{"formula": "K3Nb2O6F", "sg": "I4/mmm", "xc": "DFT (r2SCAN)", "mass per unit volume [g/cm^3]": 3.99, "energy of cohesion [eV per atom]": 5.58}
{"formula": "(10-10)-oriented HgAs2O6 surface", "sg": "P-31m", "xc": "r²SCAN+rVV10", "E_surf [J m-2]": 1.02}
{"formula": "Hf3Ta2N6", "sg": "P-3m1", "xc": "DFT (r2SCAN)", "magnetic moment [Bohr magnetons per atom]": 0.00}
{"formula": "(21-30)-oriented NiAs-type AlAs surface", "xc": "DFT (r2SCAN)", "electron work function [eV]": 5.38}
{"formula": "VO", "sg": "Fm-3m", "xc": "DFT (r2SCAN)", "mass per unit volume [g/cm^3]": 5.60, "energy of cohesion [eV per atom]": 5.96, "expt.": "density 5.758 g/cm³, cohesive energy 1195 kJ/mol (heats of formation)"}
{"formula": "La", "sg": "P4/mmm", "xc": "r²SCAN+rVV10", "largest local moment [μB]": 0.40, "net magnetization [T]": 0.00, "abs(P(EF)) [%]": 0.00, "energy advantage of parallel spin alignment over the best alternative arrangement [meV per magnetic atom]": -22}
{"formula": "Hf5Hg3N3", "sg": "P3m1", "xc": "DFT (r2SCAN)", "mass per unit volume [g/cm^3]": 14.43, "formation energy ΔEcp relative to the most competing phases [meV per atom]": 36, "energy of cohesion [eV per atom]": 5.42, "density of states at the Fermi level [per eV per atom]": 0.43}
{"formula": "NbFe10Co16Ni8Ga13", "sg": "Pmm2", "xc": "DFT (r2SCAN)", "mass per unit volume [g/cm^3]": 8.67, "formation energy ΔEcp relative to the most competing phases [meV per atom]": 45, "energy of cohesion [eV per atom]": 4.49, "density of states at the Fermi level [per eV per atom]": 0.34}
{"formula": "Ag3RhF6", "sg": "C2/m", "xc": "the RPA on the rivals' mixture (on r²SCAN's orbitals)", "E_RPA(compound) − E_RPA(competing phases) [meV per atom]": -41}
{"formula": "LiAlSi2N4", "sg": "Pmn2_1", "xc": "hybrid DFT (HSE06)", "calculated direct band gap [eV]": 5.67}
{"formula": "Hf2TiN3", "sg": "P-3m1", "xc": "DFT (r2SCAN)", "modulus of rigidity [GPa]": 176, "Young's modulus [GPa]": 435}
{"formula": "Y6Pd16In7", "sg": "Fm-3m", "xc": "DFT (r2SCAN)", "modulus of rigidity [GPa]": 37, "Young's modulus [GPa]": 100}